According to r2SCAN, a P-for-Se substitution (P_Se) in KMo3Se3 [P6_3/m] (1 out of 12) has a unit-cell parameter a of 9.192 Å, a unit-cell parameter c of 4.492 Å, an average nearest-neighbor distance at the 4-coordinate dopant site of 2.532 Å and a ΔV_atom/V_atom of -0.321 %. At the PBE level, a neutral As vacancy in Mg3AsSb [Pmm2] (30-atom cell) shows a mean radial displacement of the defect's first coordination shell (positive outward) of -0.020 Å and a max. displacement of host atoms of 0.214 Å. At the PBEsol level, a neutral Nb-on-P antisite (Nb_P) in NbAsP [C2/m] (36-atom supercell) shows a DOS near EF (about ±0.4 eV) of 0.241 states/eV per atom. According to r2SCAN, a Ru-for-Ir substitution (Ru_Ir) (site 2 of 2) in PaIr3 [P4/mmm] ((001)-oriented, in-plane biaxial strain of +2.4%, 1 of 24 sites doped) has a DOS near EF (about ±0.4 eV) of 0.529 states/eV per atom.